Computed values

CrV [Pm$\bar{3}$m, cubic], 1:1 superlattice
functional: LDA
atomic volume: 12 Å3/atom